Computed values

## KLiO (I4/mmm)
DFT-PBEsol results
bulk modulus: 30 GPa

## lithium tantalum niobium oxide (Li2TaNbO4) (P-6m2), 1 + 1 superlattice
RPA@r²SCAN results
remark: doubtful: it includes the strain energy of another functional's geometry
formation energy from the elements: -2.57 eV atom⁻¹

## La2AsTe (R3m)
DFT-PBEsol results
Debye temperature from elastic constants: 237.0 K

## sodium silver hydride (NaAgH3) (I4/mmm)
PET-OMat-S (machine-learned potential) results
mean atomic volume: 10.7 Å3/atom

## tetragonal TaNi3
DFT-HSE06 results
electronic DOS in a window of about ±0.2 eV centered on the Fermi energy: 0.262 states/eV per atom
mean magnitude of the group velocity on the Fermi surface: 6.304 10⁵ m/s

## NiTa2S2O4 (Cm)
PBEsol+DMFT results
calculated energy band gap: 1.51 eV

## gallium sulfide (GaS) (R-3m)
PBEsol+D3(BJ) results
minimum optical phonon frequency ω_min at the Γ point (imaginary modes negative): 70.95 cm^-1

## Hf4AsGeN2 (P-6m2), on the lattice of Hf4AuGeN2
DFT-r2SCAN results
mean NN distance: 2.410 angstrom
average of the 12 shortest interatomic distances from the As site: 2.992 angstrom